Calculated properties

With r2SCAN meta-GGA, we obtain for the 12 O atoms (those within 4 Å of the defect) at interstitial H (charge -1; as H on metal; nearest metals Ga at 1.8 Å, In at 1.9 Å, Ga at 2.6 Å, In at 2.8 Å and Zn at 3.5 Å) in a-InGaZnO₄ obtained at a quenching rate of 3 K ps⁻¹ (remark: not checked against measurements; a learned potential made the glass; usually not the lowest form at this charge; includes a lasting rearrangement of the glass; without the cell's charged background, about 0.2 eV higher per unit of positive charge) a site-averaged initial-state O 1s CLBE shift relative to the same sites without the defect of -0.04 eV.
With PBEsol on r2SCAN geometries, we obtain for the Geᵢ defect in Ni₃Si (space group Pm3̄m) (remark: not checked against measurements; it pushes an atom of Si off its site) a Ge defect formation energy (reference: elemental bulk Ge) of 3.68 eV.
With r2SCAN-D4//rev-vdW-DF2, we obtain for the sublimation 1/2 Fe2(ptac)4(OEt)2(s) → FeC18F6H25O5(g) (molecular solid, space group: P1̄, formula units per primitive cell: 1) (remark: the same calculation in rev-vdW-DF2 missed its lab check on differences between like compounds) a static sublimation energy without vibrational contributions of 162.0 kJ/mol and an enthalpy of sublimation at 298 K, estimated as the static sublimation energy minus 2RT of 157.1 kJ/mol.
Calculations on a Zn atom (bonded to 4 O; 3.84 Å from the defect) at an O vacancy (charge +2; the missing O was bonded to 3 Ga; nearest metals Ga at 1.8 Å, Ga at 1.8 Å, Ga at 2.3 Å, Zn at 3.3 Å and Zn at 3.4 Å) in amorphous gallium-zinc oxide (1:1 Ga:Zn) with HSE06 on r2SCAN geometries (remark: such values missed their lab check; a learned potential made the glass; includes a lasting rearrangement of the glass) yield a C_Q(⁶⁷Zn) of 30.2 MHz.
Calculations on a recoiling Ga atom in GaSb (space group F-43m) (bonded to 4 Sb, 144-atom cell at 0 K, kicked about 3° off [111], 3° from pointing at a bonded neighbour, on a line that passes 0.1 Å from the Sb atom 2.6 Å ahead, one trajectory after a recoil of 14.3 eV) with HSE06 on r2SCAN geometries (remark: not checked against measurements; the pseudopotentials are a few % off in the closest collision) yield a trajectory's peak potential energy above that of the defect-free crystal of 13.26 eV.
Calculations on the reaction Hf-O + H2S → Hf-SH + H-O of one molecule with one Hf-O bond in amorphous HfO2 (at one 2.48 Å bond picked as typical, with the attacked Hf bonded to 7 O, and the leaving O to 3 Hf at angles of 96° and 138° to the bond) with r2SCAN+rVV10 (remark: a learned potential made the glass) yield a theoretical E_LUMO − E_HOMO at Γ for the starting cell without the molecule of 4.24 eV.
Calculations on the Irᵢ defect in wurtzite GaN (charge 0, spin 1/2, about Cs symmetry, nucleus: N with 4 Ga at 1.91 to 2.06 Å and 1 Ir at 2.44 Å, 2.44 Å from the atom with the most spin) with DD-PBE0 on HSE06 geometries yield an isotropic part of the nitrogen-14 hyperfine tensor of 1.44 MHz, a ¹⁴N dipolar HFCC A_dip (A∥ = A_iso + 2A_dip) of 2.82 MHz, a quadrupolar coupling constant CQ for nitrogen-14 of -0.70 MHz and a Voronoi spin population of the atom of 0.051 electrons.
Calculations on an N dangling bond (backed by two Si) with O in place of the N near the interface of Si₃N₄ on the polar faces of GaN (interface 2 between GaN (N face, (0001̄)) and amorphous Si₃N₄, 2.5 Å into the Si₃N₄) with HSE06 hybrid DFT (remark: one site in one model; this method missed its lab check) yield an isotropic O-17 hyperfine coupling constant of the atom with the largest spin density, charge state +1 of -65.5 MHz.
Calculations on the reaction Pt(CH2CHCH2)2* → Pt(CH2CHCH2)* + CH2CHCH2* on Si-terminated PtSi(011) (axes b < a < c) precovered with 3.8 N(CH3)2 per nm² (1.58 nm² cell) with RPBE//rev-vdW-DF2 (remark: it binds differently on the clean surface) yield a coverage-induced shift of the transition-state energy from its clean-surface value, both relative to the gas phase of 3.37 eV.
Calculations on the (Cuᵢ + Mg_Al) complex in α-Al₂O₃ (charge +1, spin 1/2, about C1 symmetry, nucleus: Mg with 6 O at 1.91 to 2.08 Å and 1 Cu at 2.20 Å, part of the defect, 2.2 Å from the atom with the most spin) with r2SCAN on HSE06 geometries yield a CQ(²⁵Mg) of 0.45 MHz and a Voronoi spin population of the atom of -0.003 electrons.
Calculations on polar o-ZrO₂ with 6.25% of the cations replaced by Sn ((001) film, -2% biaxial strain, Zr₃₀Sn₂O₆₄ SQS cell, homogeneous polarization switching via the tetragonal phase) with GGA-PBEsol (remark: not checked against measurements) yield a ferroelectric switching barrier of 41.9 meV per formula unit, a relative energy of the reversed state (initial state = 0, dopants not redistributed) of 0.7 meV per formula unit and a c-axis spontaneous polarization, half the polarization change on switching of 59.7 μC/cm2.
Calculations on Ga on Zr's site in monoclinic ZrO2 (space group P21/c) (charge 0, spin 1/2, about C1 symmetry, nucleus: O with 1 Ga at 2.16 Å and 2 Zr at 2.28 to 2.29 Å, with the most spin) with r2SCAN on HSE06 geometries (remark: a lower, rearranged state exists; in a test radical the isotropic part was over 25% off the all-electron value) yield an isotropic part of the ¹⁷O hyperfine tensor of -95.4 MHz and an axial component of the ¹⁷O hyperfine tensor, (A∥ − A_iso)/2 of -119 MHz.
With HSE06 on r2SCAN geometries, we obtain for an O atom (bonded to 4 In; 2.82 Å from the defect) at an O vacancy with one H 3.1 Å away (charge -1; as H on metal; the missing O was bonded to 3 In; the metals nearest to the vacant site are In at 1.5 Å, In at 2.1 Å, In at 2.4 Å, Zn at 2.4 Å and In at 3.6 Å) in amorphous indium-zinc oxide (2:1 In:Zn) (remark: such values missed their lab check; a learned potential made the glass; it may ionize in a larger cell; metals trap two of the electrons, and in HSE06 such forms are almost never as stable as charge +1; includes a lasting rearrangement of the glass) a ¹⁷O quadrupole coupling C_Q (eQV_zz/h) of 1.87 MHz.
Calculations on the Cd_Ti defect in tetragonal TiSrO₃ (space group I4/mcm) (total magnetization (μB): 0 for q = 0, 1 for q = -1) with HISS (remark: one charge is never the lowest (negative U); depends on the cell's size; may include a distortion of the host itself) yield a configuration-coordinate difference ΔQ between the q = 0 and q = -1 equilibrium geometries of 5.44 amu^½ Å and a largest atomic displacement between the 0 and -1 charge states of 0.61 Å.
With LAK on r2SCAN geometries, we obtain for C-substituted InAlP₂ (P-4m2, 12.5% of the In sublattice, dopant concentration 1.4×10²¹ cm⁻³) (ordered alloy, neutral dopants (periodic supercell), pristine r2SCAN lattice, site symmetry Cs, spin-orbit coupling excluded) (remark: not checked against measurements; another form is close in energy, and other methods may prefer it) a shift on doping of the fourth-lowest level into which the valence band edge splits (majority spin) of 0.452 eV and a spectral weight of the fourth-lowest level into which the valence band edge splits (majority spin) of 21 %.
With LAK ΔSCF on r2SCAN geometries, we obtain for an O atom (neighbours In at 2.06 Å (which has 6 O), In at 2.06 Å (7 O), In at 2.08 Å (6 O)) in amorphous In-Ga oxide (In:Ga = 2:1) (defect-free, quenched sample 7) (remark: not checked against measurements; a learned potential made the glass) a XPS chemical shift ΔEb of the O 1s level relative to its mean in the defect-free film of -0.56 eV.
Calculations on an O atom (bonded to 4 Zn; 3.17 Å from the defect) at an O vacancy (charge 0; the missing O was bonded to 4 Zn; nearest metals Zn at 1.3 Å, Zn at 1.7 Å, Zn at 1.8 Å, Zn at 2.9 Å and Zn at 3.5 Å) in amorphous gallium-zinc oxide (1:5 Ga:Zn) with r2SCAN meta-GGA (remark: not checked against measurements; a learned potential made the glass; with the core hole its sign may differ) yield a ΔEB(O 1s, initial state) with respect to the pristine-film O average of 0.20 eV and an initial-state oxygen 1s core-electron binding energy minus that of the same atom without the defect of -0.07 eV.
Calculations on the reaction O-SiH2(NHtBu)* + iPrOH → O-SiH2(OiPr)* + tBuNH2 (co-reactant's ligand exchange; following O-H* + SiH2(NHtBu)2 → O-SiH2(NHtBu)* + tBuNH2; the grafted Si is bonded to one O of the surface) on α-cristobalite SiO₂(101) at a hydroxyl coverage of 4.9 nm⁻² (one OH per silanol Si) (A_cell = 1.63 nm²) with rev-vdW-DF2//r2SCAN+rVV10 (remark: r2SCAN+rVV10 missed its lab check on barriers; a higher saddle may lie on the way) yield a ΔE‡ relative to the adsorbed reactants of 0.68 eV and an ETS relative to the separated reactants of -0.16 eV.
With transition-state theory on r2SCAN+rVV10 with PBEsol's prefactor, we obtain for one Co adatom on strained Ti(0001) (εxx = εyy = +1.5%) (remark: not checked against measurements; the adatom is metastable, as it's lower once it enters or rearranges the surface; functionals disagree on its spin; only a scale, as the barrier is under 3 kT) a single-path hopping rate in the most favourable direction at 250 °C of 2e+11 s⁻¹ and a single-path hopping rate in the most favourable direction at 400 °C of 3.8e+11 s⁻¹.
Calculations on gaseous GeMe3(NC4H8) (name: trimethyl(pyrrolidino)germane) with G0W0@ωB97X-D3(BJ)//ωB97X-D3(BJ) (remark: not checked against measurements) yield a binding energy of the occupied level numbered 15 from the HOMO, degenerate sets counted once of 22.0 eV, a binding energy of the occupied level numbered 16 from the HOMO, degenerate sets counted once of 22.7 eV, a binding energy of the occupied level numbered 17 from the HOMO, degenerate sets counted once of 23.0 eV, a binding energy of the occupied level numbered 18 from the HOMO, degenerate sets counted once of 23.8 eV and a binding energy of the occupied level numbered 19 from the HOMO, degenerate sets counted once of 27.6 eV.
Calculations on the (Zr_Al + B_Al) complex in wurtzite AlN (charge 0, spin 1/2, about C1 symmetry, nucleus: Zr with 5 N at 2.08 to 2.77 Å, part of the defect and with the most spin) with DD-PBE0 on HSE06 geometries (remark: hardly checked against measurements for such a metal; much of the isotropic part may be the PAW potential's error; the isotropic part is numerically unsure by about 3 MHz; the orbital term is left out, and may be large; the isotropic part lacks core polarization) yield an isotropic component of the ⁹¹Zr hyperfine tensor of 60.5 MHz.
With GGA-PBEsol, we obtain for antipolar Pbca-Hf₀.₂₅Zr₀.₇₅O₂ with 12.5% of the host cations replaced by scandium and 3.12% of the oxygen sites left vacant to compensate (σ = 0, single SQS configuration, Zr₂₁Hf₇Sc₄O₆₂) (remark: not checked against measurements) a ΔE relative to the polar Pca2_1 phase of -4.3 meV per formula unit.
With TASK, we obtain for an N vacancy near the SiO₂/Al₀.₂₅Ga₀.₇₅N interface, polar faces of Al₀.₂₅Ga₀.₇₅N (5.9 Å into the Al₀.₂₅Ga₀.₇₅N from interface 2 (N-face (0001̄) Al₀.₂₅Ga₀.₇₅N against SiO₂), site bonded to 2 Al + 2 Ga) (remark: one site in one model; not converged with the cell's size; an unsure charge correction; the same calculation in HSE06 missed its lab check) a thermodynamic charge-state transition energy (+3/+1) from the valence band top of Al₀.₂₅Ga₀.₇₅N of 0.74 eV.
With r2SCAN+rVV10, we obtain for a 3-atom Zn cluster on bare C54-TiSi₂(001) (most stable structure found, including reactions with the surface) (remark: it reacts with the surface, and a lower structure may well be missing; the thin slab distorts; the surface is metastable, as it has a lower form) a smallest Zn-Zn separation within the cluster of 2.50 Å, a d_min to surface Si of 2.38 Å, a net Bader charge of the cluster of -0.27 e, a Hirshfeld-partitioned net spin moment on the supported cluster of 0.0 Bohr magnetons and a cluster–substrate binding energy excluding the relaxation of the detached cluster (positive = bound) of 4.85 eV.
Calculations on a single W adatom on Ta(110) with Mg in a quarter of its top layer with GGA-PBEsol (remark: not checked against measurements; the adatom is metastable, as it's lower once it enters or rearranges the surface; the added element's arrangement is assumed) yield a minimum activation energy for surface diffusion by hopping of 1.841 eV and an adatom–substrate atom exchange barrier of 0.894 eV.
With GGA-PBEsol, we obtain for ZnO (space group P63mc) (wurtzite structure, under a constant hydrostatic pressure of 4 GPa, in tension along [2-1-10], other stresses relaxed, stress and strain counted from the hydrostatic state) a true axial stress σt under 15% tensile strain of 13.1 GPa, a true axial stress σt under 16.4% tensile strain of 13.4 GPa, a true axial stress σt under 17.5% tensile strain of 13.2 GPa, a true axial stress σt under 17.8% tensile strain of 13.1 GPa, a true axial stress σt under 18.1% tensile strain of 12.3 GPa and a true axial stress σt under 18.8% tensile strain of -6.40 GPa.
Calculations on monoclinic HfO₂ (P21/c) alloyed with Y and V at 6.25% and 6.25% of the metal sites, respectively (σ = 0, single SQS configuration, Hf₂₈Y₂V₂O₆₄) with HSE06 on r2SCAN+rVV10 geometries (remark: not checked against measurements) yield a theoretical bandgap energy (counting any defect levels) of 3.18 eV.
Calculations on the Ag_Ga defect in β-Ga₂O₃ (charge 0, spin 1, on the Ga site with 6 O at a mean 2.00 Å, about Cs symmetry, nucleus: Ga with 4 O at 1.83 to 1.86 Å, 3.36 Å from the atom with the most spin, mean of 2 alike) with HSE06 hybrid DFT (remark: the isotropic part lacks core polarization) yield a ⁶⁹Ga isotropic hyperfine coupling of -10.5 MHz and a b(⁶⁹Ga) (axial hf term, A∥ = a + 2b) of 1.05 MHz.
With HSE06 hybrid DFT, we obtain for the Ba_Ga defect in zinc-blende GaP (remark: not converged with the cell's size; not checked against measurements) a (+/0) defect level above the top of the valence band of 0.52 eV and a (+/0) defect level below the bottom of the conduction band of 1.74 eV.
With rev-vdW-DF2//r2SCAN+rVV10, we obtain for the etch step (*C)2CH2 + H(g) → (*C)CH3 + *C• (H• breaking the C-C back bond; once the site has reacted with 1 H2) on H-terminated diamond(111) with one H per top C atom (0.88 nm² slab cell) (remark: not checked against measurements; its electronic state is in doubt) a reaction energy ΔEr from the isolated reactants to the product of -1.40 eV.
With r2SCAN+rVV10, we obtain for planar-constrained hexagonal h-GaN with 33.3% of the cations replaced by Gd (pinned to the wurtzite polymorph's (0001) surface mesh, biaxial in-plane strain of +1%, cation disorder from a single Ga₃₂Gd₁₆N₄₈ SQS) an average Bader charge per Ga atom of 1.61 e, an average Bader charge per Gd atom of 1.88 e and an average Bader charge per N atom of -1.70 e.
Calculations on the reaction SiHMe3 → SiMe3* + H* (dissociative adsorption) on bare Pt(111) (1.07 nm² cell) with r2SCAN+rVV10 (remark: this method missed its lab check on barriers; no saddle was found) yield an activation energy relative to the initial point of the path of 0.00 eV.